Within rev-vdW-DF2, WSeTe in No. 164 (P-3m1 order with 0% unlike pairs) is found to have a calculated band gap of 0.6 eV.
Within r2SCAN, NbMoPt6 in No. 187 (+2% uniaxial strain along [0001]) is found to have a calculated band gap of 0.0 eV.
Within PBE0, rhombohedral LaAlO3 (+2.25% uniaxial strain along [11-20], other dimensions held) is found to have a calculated band gap of 6.0 eV. As measured, unstrained LaAlO3 (perovskite, R-3c) has a band gap of 5.6 eV.
Within PBEsol, LiZnC12 in No. 191 (+1.6% biaxial strain in the (11-20) plane, other dimensions held) is found to have a calculated band gap of 0.0 eV.
Within HSE06@PBE, BaAg2Se2 in No. 139 is found to have a calculated band gap of 1.4 eV.
Within PBEsol, MgMnSb2 in No. 129 is found to have a calculated band gap of 0.0 eV.
SnSi2 in No. 119 (-1.6% biaxial strain in the (110) plane) was studied in LDA, where its calculated band gap equals 0.0 eV.
A sheet of WMo2S4TeSe (+1.5% biaxial strain in its plane) was studied in PBE0@PBE, where its calculated band gap equals 2.7 eV.